Computed values

formula & case & theory & result \\
\hline
adsorbed cyclo[CCCCHCH] on the Al-terminated RuAl(100) surface & - & rev-vdW-DF2 & shortest adsorbate-to-substrate C–Al bond distance 1.92 angstrom; shortest adsorbate-to-substrate C–Ru bond distance 2.51 angstrom; maximum C-C bond length within the adsorbate 1.47 angstrom; internal C-H bond length of the adsorbate 1.09 angstrom \\
CH$_2$CCH$_2$ adsorbed on the Al-terminated θ-CuAl$_2$(001) surface & - & rev-vdW-DF2 & shortest adsorbate-to-substrate C–Al bond distance 2.04 angstrom; internal C-H bond length of the adsorbate 1.10 angstrom; maximum C-C bond length within the adsorbate 1.44 angstrom \\
SiMe4 adsorbed on bare α-Al2O3(0001) & coverage 0.73 per nm², intact & r2SCAN+rVV10 & shortest C(adsorbate)-Al(surface) bond length 2.38 angstrom; largest change in Si-C bond length on adsorption 0.026 angstrom \\